DFT results

MGGAC gives AgAuSb(110) surface (F-43m, no. 216) (13.6 Å film) a work function Φ of 5.01 eV. r²SCAN+SOC gives the (100) surface of Rh3In (Pmmn) (9.0 Å film) a work function Φ of 4.75 eV. optB86b-vdW gives AuNiPd2(110) surface (P4/mmm, no. 123) (7.9 Å film) a work function Φ of 5.33 eV. PBEsol predicts that the (010) surface of Ag4Al3 (Cm) (5.9 Å film) has a work function Φ of 4.20 eV. HSE06 gives a thin (001)-oriented layer of Rb (about 11 Å thick, with Cs for the outermost Rb) (remark: doubtful: this k-mesh is coarse for a metal) a work function Φ of 1.97 eV. r²SCAN predicts that the (100) surface of YTi2Ga2 (I4/mmm) (8.0 Å film) has a work function Φ of 3.71 eV. r²SCAN predicts that Y4SnC2Bi(11-20) surface (P-6m2, no. 187) (7.2 Å film) has a work function Φ of 2.51 eV. r²SCAN gives Ni8Pt(100) surface (I4/mmm, no. 139) (3.7 Å film) a work function Φ of 4.25 eV. HISS gives Hf3C2(11-20) surface (R-3m, no. 166) (8.2 Å film) a work function Φ of 3.23 eV. PBEsol predicts that a thin (100)-oriented layer of Fe4YGe2 (about 7 Å thick) has a work function Φ of 4.63 eV. r²SCAN+D3(BJ) gives SnPd2Ca(100) surface (Pmmn, no. 59) (11.4 Å film) a work function Φ of 3.54 eV. vdW-DF3-opt1 predicts that Al3Zn(010) surface (C2/m, no. 12) (7.0 Å film) has a work function Φ of 4.24 eV. HISS predicts that Pt2Te(0001) surface (P63/mmc, no. 194) (17.4 Å film) has a work function Φ of 5.01 eV. r²SCAN gives the (100) surface of IrZn8 (I4/mmm) (8.1 Å film) a work function Φ of 3.95 eV. r²SCAN gives NiCaGe(100) surface (P4/nmm, no. 129) (10.3 Å film) a work function Φ of 3.26 eV. HSE03 predicts that NiPt3(11-20) surface (R-3m, no. 166) (4.1 Å film) has a work function Φ of 4.71 eV.